Computed values

fluorinated (001)-oriented m-HfO2 slab with 7.6 bridge-bonded F atoms per nm², F atom (in F3Si; bonded to Si; one of 2 alike) of reacted SiF4 (split into F3Si (on Hf and O) and F (on Hf)), at a coverage of 0.95/nm² by HSE06 ΔSCF on r²SCAN+rVV10 geometries (remark: not checked against measurements; one of several forms of this termination; the surface is metastable, as it has a lower form; other products may be lower) -> core-level F 1s binding-energy shift (relative to F bonded to Si in gaseous SiF4) -1.29 eV